Computed values

HSE06 predicts that the sulfur-lithium pair (S_N–Li_Ga) in wurtzite gallium nitride (charge +1, spin 1, about Cs symmetry, nucleus: Ga with 4 N at 1.94 to 1.95 Å, 3.53 Å from the atom with the most spin, mean of 2 alike) (remark: the isotropic part lacks core polarization) has a ⁶⁹Ga A-tensor eigenvalue of least magnitude of -4.69 MHz, an intermediate-magnitude principal value of the ⁶⁹Ga hyperfine tensor of -5.40 MHz and a principal value of A(⁶⁹Ga) with the greatest magnitude of -5.54 MHz.